First-principles data

Calculations on the gas-phase insertion WF6 + SiHCl → W(SiHClF)F5 with ωB97X-D3(BJ) yield a length of the reacting W–F bond in the first reactant of 1.84 Å, a first-reactant Mayer bond order for the W–F bond that undergoes reaction of 1.09 and a Hirshfeld charge of W in the first reactant of 0.99 e.